Compound & Symmetry & Case & Functional & Remark & Result \\
\hline
Fe$_{3}$MnB$_{4}$ & Pmm2 & substitutional Cu impurity at the Fe site (site 3 of 3), 1 out of 12 & PET-OMat-S (machine-learned potential) & - & substitution energy 1.54 eV \\
AgZr$_{2}$Sc$_{6}$ & P$\bar{6}$2m & (10$\bar{1}$0) surface, 21.8-Å-thick slab & WC & - & work function 2.79 eV \\
BeO & Pm$\bar{3}$n & neutral Be vacancy, supercell of 48 atoms & mTASK & - & net spin moment of the cell 2 μB; largest spin moment on one atom 0.404 μB \\
TiAlSiN & P6$_{3}$mc & (10$\bar{1}$0) surface, 7.4-Å-thick slab & SOGGA & doubtful: it includes the strain energy of another functional's geometry & surface energy 1.65 J/m² \\